Calculated properties

Within r²SCAN-L, InBi (space group Pmmn) is found to have a theoretical energy band gap of 0.00 eV. Ag substituting for Mg in SrMg2Cu2Sn2 (space group R-3m) (1 in 8) was studied in hybrid DFT (HSE06), where its N(E) within ~0.4 eV of E<sub>F</sub> equals 0.173 states/eV per atom. Within GAM, the (110) surface of HgGeSb2 (space group I-42d) (11.2 Å film) is found to have a theoretical smallest valence-to-conduction band gap at the same k-point of 0.231 eV. Within HISS, a (110) slab of Ag<sub>2</sub>ZnF<sub>5</sub> (space group Cmcm) (slab thickness = 8.0 Å) (remark: doubtful: it includes the strain energy of another functional's geometry) is found to have a surface energy of 0.21 J m-2.